Computed values

GGA-PBEsol gives perovskite BaZrO3 with 1 Y for Zr and 1 interstitial H in 8 formula units (lowest arrangement found, stress-free, space group P1, pseudocubic axes a ≤ b ≤ c) (remark: not checked against measurements; includes local shifts around the defects) an average polar displacement of Zr along a of 0.015 angstrom, an avg. Zr polar shift ∥ b of 0.011 angstrom and an average polar displacement of Zr along c of 0.000 angstrom. r2SCAN+rVV10 gives BaZrO₃ perovskite (2 Er_Zr + 1 O vacancy per 8 f.u.) (lowest-energy configuration found, zero stress, Pmm2, pseudocubic axes a ≤ b ≤ c) (remark: not checked against measurements; includes local shifts around the defects) an average polar displacement of Zr along a of 0.000 angstrom, an avg. Zr polar shift ∥ b of 0.021 angstrom and an average polar displacement of Zr along c of 0.000 angstrom.